Simulation summary

When Cr3MnGa2 (space group P4mm) is calculated with r²SCAN, the width of the hyperbolic range of photon energy is 0.00 eV, the chroma C* is 5, the lightness L* is 77, the redness a* is -3, the yellowness b* is 4 and the least plasma energy over polarisations is 1.69 eV.
When Pr5Bi4Te (space group R-3m) is calculated with r²SCAN, the width of the hyperbolic range of photon energy is 0.00 eV, the chroma C* is 1, the lightness L* is 69, the redness a* is 0.00, the yellowness b* is -1 and the least plasma energy over polarisations is 2.53 eV.
We ran r²SCAN+rVV10 on GaSnBi (space group I4mm) and found that its width of the hyperbolic range of photon energy is 0.00 eV, its chroma C* is 0.0, its lightness L* is 93.2, its redness a* is 0.00, its yellowness b* is 0.0 and its least plasma energy over polarisations is 7.27 eV.
We ran r²SCAN on ScFeGe (space group P-62m) and found that its width of the hyperbolic range of photon energy is 0.00 eV, its chroma C* is 2, its lightness L* is 74, its redness a* is -1, its yellowness b* is 2 and its share of sunlight that a flat surface absorbs is 48 %.
We ran r²SCAN on B2 TiCo (space group Pm-3m) and found that its width of the hyperbolic range of photon energy is 0.00 eV, its chroma C* is 6, its lightness L* is 75, its redness a* is 2, its yellowness b* is -6 and its least plasma energy over polarisations is 4.73 eV.
When Sr2NiSi (space group R3m) is calculated with r²SCAN, the width of the hyperbolic range of photon energy is 0.35 eV, the chroma C* is 5, the lightness L* is 74.9, the redness a* is 2, the yellowness b* is 5 and the least plasma energy over polarisations is 0.83 eV.
When HfTaTc2 (space group Fm-3m) is calculated with r²SCAN, the width of the hyperbolic range of photon energy is 0.00 eV, the chroma C* is 6, the lightness L* is 77, the redness a* is -3, the yellowness b* is -6 and the least plasma energy over polarisations is 6.55 eV.
When Sc2Ti3Ge4 (space group P21/c) is calculated with r²SCAN, the width of the hyperbolic range of photon energy is 0.00 eV, the chroma C* is 3, the lightness L* is 74, the redness a* is 0.00, the yellowness b* is 3 and the least plasma energy over polarisations is 2.14 eV.
We ran r²SCAN on epsilon-W2C and found that its width of the hyperbolic range of photon energy is 0.00 eV, its chroma C* is 1, its lightness L* is 76.8, its redness a* is 0.00, its yellowness b* is 1 and its least plasma energy over polarisations is 5.03 eV.
When Tm2Ta2C3 (space group C2/m) is calculated with r²SCAN, the width of the hyperbolic range of photon energy is 0.00 eV, the chroma C* is 4, the lightness L* is 71.8, the redness a* is 1, the yellowness b* is 4 and the least plasma energy over polarisations is 2.30 eV.
We ran r²SCAN on Ba3Al3Si2 (space group P63/mmc) and found that its width of the hyperbolic range of photon energy is 0.00 eV, its chroma C* is 5, its lightness L* is 75, its redness a* is 1, its yellowness b* is -4 and its least plasma energy over polarisations is 2.08 eV.
We ran r²SCAN on CaMgCu10 (space group Pmmm) and found that its width of the hyperbolic range of photon energy is 0.00 eV, its chroma C* is 7, its lightness L* is 85.4, its redness a* is 3, its yellowness b* is 7 and its least plasma energy over polarisations is 5.20 eV.
We ran r²SCAN+rVV10 on TiTa6Mo5 (space group P4/mmm) and found that its width of the hyperbolic range of photon energy is 0.00 eV, its chroma C* is 2, its lightness L* is 79, its redness a* is 0.00, its yellowness b* is 2 and its least plasma energy over polarisations is 5.14 eV.
When Ca3N (space group P-3m1) is calculated with r²SCAN+rVV10, the width of the hyperbolic range of photon energy is 0.26 eV, the chroma C* is 36, the lightness L* is 69, the redness a* is -7, the yellowness b* is 35 and the least plasma energy over polarisations is 0.56 eV.
When CaPr2Cu4P4 (space group P-3m1) is calculated with r²SCAN, the width of the hyperbolic range of photon energy is 0.00 eV, the chroma C* is 3, the lightness L* is 73.7, the redness a* is 1, the yellowness b* is 3 and the share of sunlight that a flat surface absorbs is 55 %.
When Ta3WTe2S6 (space group Imm2) is calculated with r²SCAN, the width of the hyperbolic range of photon energy is 0.42 eV, the chroma C* is 3, the lightness L* is 64, the redness a* is -2, the yellowness b* is -2 and the least plasma energy over polarisations is 0.52 eV.